Simulation summary

Compound, Symmetry, Case, Theory, Remark, Result
BaSiN2, I-42d, -, HSE06, without LO-TO splitting, top zone-centre optical mode 1004 cm^-1
MgZn5S4Se2, P3m1, "+2% biaxial strain in the (0001) plane, other dimensions held", r²SCAN, -, static k value 9